Simulation summary

diffusion of the interstitial N in bulk CsCl-type IrAl by RPBE (remark: not checked against measurements) → diffusion barrier 0.44 eV
Ta2C (tantalum hemicarbide) [P-3m1], cobalt diffusion via vacancies, on Ta's site, paired with a vacancy of Ta by r²SCAN (remark: not checked against measurements; activation energies built on it missed their lab check) → activation energy for migration within the (001) plane 3.02 eV, upper limit on the migration energy for diffusion in all three dimensions 4.67 eV, maximum saddle-point energy of the dopant-moving jumps, with the lowest dopant–vacancy pair as zero 1.79 eV
V2N [P-31m], Co migration by the vacancy mechanism, on V's site, paired with a vacancy of V by optB86b-vdW on r²SCAN geometries (remark: not checked against measurements; a lower path may be missing; activation energies built on it missed their lab check) → activation energy for migration within the (001) plane 2.65 eV, upper limit on the migration energy for diffusion in all three dimensions 2.72 eV, maximum saddle-point energy of the dopant-moving jumps, with the lowest dopant–vacancy pair as zero 2.13 eV
zinc blende gallium(III) phosphide, interstitial nitrogen (N_i) diffusion, path: the lowest for long-range travel, charge 0 by r²SCAN (remark: not checked against measurements) → activation energy for migration 1.42 eV, activation volume for migration (positive when the barrier increases with pressure) -0.8 Å3, rate of change of the diffusion barrier with equibiaxial tensile strain in the (001) plane, lowest value over orientations -48 meV/%, dE_m/dε for in-plane biaxial strain, (001) plane (ε > 0 in tension, max. over orientations) 111 meV/%, smallest signed change in migration barrier per unit tensile strain over all orientations, uniaxial stress along [110] -24 meV/%, largest (most positive) strain coefficient of the migration energy among orientations, under uniaxial tension along [110] 70 meV/%
TaSi2 (tantalum disilicide) [P6_222], tantalum self-interstitial (Ta_i) by GGA-PBEsol (remark: the same calculation in r2SCAN missed its lab check on diffusion in compounds; a lower path may exist) → migration barrier in the basal plane 0.85 eV, Ea for diffusion in the a–b plane, formation energy included, stoichiometric material at 300 °C 7.69 eV, migration barrier along c 0.79 eV, c-axis diffusion activation energy Q, E_f + Em, stoichiometric composition at 300 °C 7.63 eV
fcc iridium [Fm-3m], vacancy-mediated silicon diffusion on the iridium sublattice, path: the lowest for long-range travel by r²SCAN → activation energy for migration 1.70 eV
OsSi (osmium monosilicide) [Pm-3m], silicon self-interstitial (Si_i) by GGA-PBEsol (remark: the same calculation in r2SCAN missed its lab check on diffusion in compounds) → activation energy for migration 0.03 eV, sum of defect formation energy and migration barrier, stoichiometric crystal at 300 °C 6.77 eV
diamond cubic silicon [Fd-3m], interstitial iron (Fe_i) diffusion, path: the lowest for long-range travel, charge 0 by r²SCAN → activation energy for migration 0.73 eV
IrO2 (iridium dioxide) [P4_2/mnm], copper diffusion via vacancies, on Ir's site, paired with a vacancy of Ir by HSE06 on r²SCAN geometries (remark: not checked against measurements; a structure wasn't relaxed in its final electronic state; a hybrid on so coarse a k-mesh is unreliable in a metal; activation energies built on it missed their lab check) → migration energy along [001] 4.94 eV
NbC (niobium monocarbide) [Fm-3m], aluminum diffusion via vacancies, on Nb's site, paired with a vacancy of Nb by PBEsol on r²SCAN geometries (remark: not checked against measurements; the ideal crystal is unstable in this method; activation energies built on it missed their lab check) → migration barrier in all three dimensions 4.89 eV, maximum saddle-point energy of the dopant-moving jumps, with the lowest dopant–vacancy pair as zero 2.19 eV
AlTi2C [P6_3/mmc], molybdenum diffusion via vacancies, on Al's site, paired with a vacancy of Al by optB86b-vdW on r²SCAN geometries (remark: not checked against measurements; an upper bound; activation energies built on it missed their lab check) → activation energy for migration within the (001) plane 0.82 eV, maximum saddle-point energy of the dopant-moving jumps, with the lowest dopant–vacancy pair as zero 0.59 eV
Al adatom on CuAl(11-1) (C2/m phase, Al-terminated), top atoms shifted to the lowest form found in the cut's own cell, cell with β = 125° by GGA-PBEsol (remark: the same calculation in r2SCAN missed its lab check on pure metals' adatoms; its lowest form is Al vacancy plus 2 × Al adatom; a lower form of the defect may exist; this form of the face wouldn't be stable in equilibrium; the path runs obliquely to this direction) → migration energy along [1-10] 0.72 eV, hopping barrier along [1-10] measured from the deepest metastable state on the hop path 0.45 eV, diffusion barrier Em perpendicular to [1-10] 0.72 eV, saddle-point energy for migration across [1-10] relative to the path's lowest metastable state 0.45 eV
ZrSi2 [Cmcm], Si vacancy by RPBE (remark: the same calculation in r2SCAN missed its lab check on diffusion in compounds) → migration barrier along the a axis 1.18 eV, activation energy for diffusion along a (formation + migration), stoichiometric crystal at 300 °C 2.20 eV, a-direction migration barrier Em (reference: lowest metastable intermediate on the path) 0.73 eV, migration energy Em (∥ b) 1.50 eV, b-axis diffusion activation energy, E_f + Em, stoichiometric crystal at 300 °C 2.52 eV, migration barrier along c 0.34 eV
Al3Sc [Pm-3m], Nb migration by the vacancy mechanism, on Al's site, paired with a vacancy of Al by r²SCAN (remark: not checked against measurements; sensitive to the numerical settings; activation energies built on it missed their lab check) → migration barrier in all three dimensions 1.34 eV, maximum saddle-point energy of the dopant-moving jumps, with the lowest dopant–vacancy pair as zero 1.34 eV
diffusion of the Si self-interstitial along the coincidence interface of B20 CoSi(001) with two sheets of graphene, matched at 4:15 surface cells, rotated by 15°, graphene strained by 0.8% and -3% by RPBE+D4 (remark: the same calculation in r2SCAN missed its lab check; an idealized interface; the defect's lowest form includes an antisite, and might come apart; not relaxed in its magnetic state; the interface was relaxed in a higher electronic state) → migration energy along [100] 1.50 eV, migration energy along [010] 0.59 eV, lowest-direction migration energy relative to bulk -0.11 eV, migration barrier in the easiest direction minus the bulk's, plus the segregation energy -5.34 eV
CuAl2 (copper dialuminide) [I4/mcm], tantalum diffusion via vacancies, on Al's site, paired with a vacancy of Al by RPBE on r²SCAN geometries (remark: not checked against measurements; activation energies built on it missed their lab check) → activation energy for migration within the (110) plane 1.34 eV, upper limit on the migration energy for diffusion in all three dimensions 2.76 eV, maximum saddle-point energy of the dopant-moving jumps, with the lowest dopant–vacancy pair as zero 1.34 eV
Mo2C (dimolybdenum carbide) [Pbcn], interstitial aluminum (Al_i) diffusion, axes a < c < b by RPBE on r²SCAN geometries (remark: not checked against measurements) → migration energy along [001] 0.99 eV, migration barrier in all three dimensions 1.65 eV, solution energy at the highest saddle point, relative to bulk Al 5.44 eV
zinc blende silicon carbide, interstitial lanthanum (La_i) diffusion, path: the lowest for long-range travel, charge +3 by HSE (remark: not checked against measurements) → activation energy for migration 3.30 eV, activation volume for migration (positive when the barrier increases with pressure) 0.4 Å3, rate of change of the diffusion barrier with equibiaxial tensile strain in the (001) plane, lowest value over orientations -98 meV/%, dE_m/dε for in-plane biaxial strain, (001) plane (ε > 0 in tension, max. over orientations) 172 meV/%, smallest signed change in migration barrier per unit tensile strain over all orientations, uniaxial stress along [110] -52 meV/%, largest (most positive) strain coefficient of the migration energy among orientations, under uniaxial tension along [110] 207 meV/%
AlZr3 [Pm-3m], zirconium monovacancy (V_Zr) by GGA-PBEsol (remark: the same calculation in r2SCAN missed its lab check on diffusion in compounds) → activation energy for migration 1.03 eV, sum of defect formation energy and migration barrier, stoichiometric crystal at 300 °C 3.19 eV
Al_ad on Al/Zr-terminated ZrAl(001) (CrB type), ideal cut by GGA-PBEsol (remark: the same calculation in r2SCAN missed its lab check on pure metals' adatoms; no saddle was resolved above the path's highest minimum; the saddle point is unconfirmed; uses lower magnetic states in which it wasn't relaxed; this ideal face wouldn't be stable in equilibrium) → migration energy along [100] 0.53 eV, diffusion barrier Em perpendicular to [100] 1.80 eV
Ti vacancy on Al/Ti-terminated L10 TiAl(110), ideal cut by RPBE (remark: the same calculation in r2SCAN missed its lab check on pure metals' adatoms; uses lower magnetic states in which it wasn't relaxed) → migration energy along [1-10] 1.81 eV, total activation energy of diffusion (E_form + E_mig) in the [1-10] direction, stoichiometric crystal at 300 °C 2.84 eV, diffusion barrier Em perpendicular to [1-10] 1.77 eV, activation energy Q for diffusion transverse to [1-10], formation plus migration, at exact stoichiometry and 300 °C 2.80 eV
gallium antimonide-I, interstitial hydrogen (H_i) diffusion, path: the lowest for long-range travel, charge +1 by r²SCAN (remark: not checked against measurements) → activation energy for migration 0.56 eV
Al adatom on Al/Y-terminated D019 Al3Y(0001), ideal cut by RPBE (remark: the same calculation in r2SCAN missed its lab check on pure metals' adatoms; this ideal face wouldn't be stable in equilibrium) → hopping barrier 0.66 eV
aluminum vacancy on the aluminum-terminated (111) face of NiAl in the CsCl structure, ideal cut, lowest-energy termination by r²SCAN (remark: this method missed its lab check on pure metals' adatoms; this ideal face wouldn't be stable in equilibrium) → hopping barrier 1.20 eV, activation energy Q for diffusion, formation plus migration, at exact stoichiometry and 300 °C 1.69 eV